Crystal & Symmetry & Theory & Remark & Energy of mixing ΔE_mix (reference states: K3NbO2S2 and K3NbO2Se2, both in space group Fmm2) [meV per atom] \\
\hline
K3NbO2SeS & Cm, #8 & LDA & doubtful: it includes the strain energy of another functional's geometry & 0.018 \\